Q: What does DFT (LDA) give for TaMoRhCo (space group #69) (remark: doubtful: it includes the strain energy of another functional's geometry)?
A: The mixing energy relative to Mo₂RhCo and Ta₂RhCo in the Pmmm structure is -14 meV per atom.